Simulation summary

## orthorhombic LaFeO3 (Pnma)
PBE+U results
net magnetic moment μ: 0.00 μB per atom
experiment: saturation moment per atom = 0.0088 μB (orthorhombic perovskite, single crystal, in a saturating field, weak ferromagnetic moment of canted antiferromagnet)

## Ni$_{3}$Pt (Pnma)
r2SCAN results
net magnetic moment μ: 0.66 μB per atom
experiment: Ni0.75Pt0.25 (alloy): saturation moment per atom = 0.44 μB

## Mg2FeSnO6 (R3, No. 146)
r²SCAN+U results
remark: the magnetic order is undecided
net magnetic moment μ: 0.40 μB per atom

## MgWF$_{6}$ (R-3)
r²SCAN+U results
net magnetic moment μ: 0.25 μB per atom